Computed values

DFT-PBEsol predicts that H in an interstitial position in tungstenite (WS2) (P6_3/mmc, no. 194) (D3h-symmetric center with q = +1, 2H host with measured lattice constants) has a ⟨d(H–W)⟩ over 3 W neighbors of the defect H of 1.851 Å.